First-principles data

Nb3N5 (space group No. 62) by DFT (r2SCAN) → modulus of rigidity (G) 144 GPa, modulus of elasticity 373 GPa
NaAg3O2 (space group No. 72) by r2SCAN+rVV10 → modulus of rigidity (G) 16 GPa, modulus of elasticity 44 GPa
ordered Mg0.5Hg1.5Hf (space group No. 123) by DFT (r2SCAN) → modulus of rigidity (G) 35 GPa, modulus of elasticity 94 GPa
NiB2O4 (space group No. 15) by r2SCAN+U → modulus of rigidity (G) 124.9 GPa, modulus of elasticity 313 GPa
HfPdSb (space group No. 62) by DFT (r2SCAN) → modulus of rigidity (G) 24 GPa, modulus of elasticity 69 GPa
TiNbB4 (space group No. 191) by DFT (r2SCAN) → modulus of rigidity (G) 248 GPa, modulus of elasticity 573 GPa
Tl2HgSiTe4 (space group No. 125) by r2SCAN+rVV10 → modulus of rigidity (G) 13 GPa, modulus of elasticity 33 GPa
Zr2SiOS2 (space group P4/nmm) by DFT-PBE → modulus of rigidity (G) 88.6 GPa, modulus of elasticity 220 GPa
Gd2Re3Ru (space group No. 194) by DFT (r2SCAN) → modulus of rigidity (G) 46 GPa, modulus of elasticity 128 GPa
RbBeAs (space group C2/m) by r2SCAN+rVV10 → modulus of rigidity (G) 15 GPa, modulus of elasticity 39 GPa
CrSi (space group No. 198) by DFT-PBE → modulus of rigidity (G) 117 GPa, modulus of elasticity 291 GPa; vs experimental value: Young's modulus = 269.78 GPa
EuIrGa3 (space group No. 107) by DFT (r2SCAN) → modulus of rigidity (G) 31 GPa, modulus of elasticity 84 GPa